Simulation summary

| Compound | Space group | Functional | Result |
|---|---|---|---|
| Ti₃W₅ | Im3̄m, #229 | AM05 | density of electronic states g(E) within roughly 0.2 eV on either side of the Fermi level 1.306 states/eV per atom |
| MgLa₃Ru | Pm3̄m, #221 | PBEsol | density of electronic states g(E) within roughly 0.2 eV on either side of the Fermi level 0.966 states/eV per atom |
| Mo₂VS₃Se₃ | Cm, #8 | r²SCAN+D3(BJ) | density of electronic states g(E) within roughly 0.2 eV on either side of the Fermi level 0.386 states/eV per atom |
| MgNi₅ | P6̄2m, #189 | PBEsol+SOC | density of electronic states g(E) within roughly 0.2 eV on either side of the Fermi level 1.407 states/eV per atom; max. atomic spin moment ms 0.426 Bohr magnetons; maximum on-site orbital magnetic moment (absolute value) 0.038 Bohr magnetons |